We ran r2SCAN+rVV10 shifted to the HSE06 gap on orthorhombic ordered Ba0.75Sr0.25Te [Cmmm, no. 65] and found that its n_∞ is 2.33, its optical dielectric constant is 5.44, its n(589 nm) is 2.54, its optical birefringence (λ → ∞) is 0.002, its 589 nm birefringence is 0.003 and its direct absorption onset at α = 1 μm⁻¹ is 2.71 eV. We ran DFT (r2SCAN) on tetragonal Sr2CoN2 [I4/mmm, no. 139] and found that its compression modulus is 76 GPa. We ran DFT (r2SCAN) on orthorhombic Mg2PaN3 [Immm, no. 71] and found that its distance between the nearest magnesium and nitrogen atoms is 2.26 Å and its distance between the nearest protactinium and nitrogen atoms is 2.26 Å. When orthorhombic IrB [Cmcm, no. 63] is calculated with DFT (r2SCAN), the G is 82.5 GPa, the elastic modulus is 219 GPa, the Poisson ratio (ν) is 0.33, the crystallographic density D_x is 14.7 g/cc, the bulk modulus of elasticity is 192 GPa and the universal anisotropy index (5G_V/G_R + K_V/K_R − 6) is 3.9.